{"compound": "a 3-atom Mo cluster on Si(100)-(2×1), with one H on each dimer atom", "system": "lowest form found, including any reaction with the surface", "method": "PBEsol", "remark": "the same calculation in r2SCAN+rVV10 missed its lab check; an atom lies within the surface; includes the cost of raising sunken adatoms to the surface; it reacts with the surface, and a lower structure may well be missing", "−E_form per atom of the adsorbed cluster, relative to isolated adatoms (positive = stable) [eV]": 0.32}